| compound | symmetry | functional | remark | energy of mixing ΔE_mix (reference states: GdNi₄In and GdPd₄In, both in space group F-43m) [meV per atom] |
|---|---|---|---|---|
| GdNiPd₃In | No. 160 | DFT-PBEsol | doubtful: the cell and its end members may not have kept one structure | -2.201 |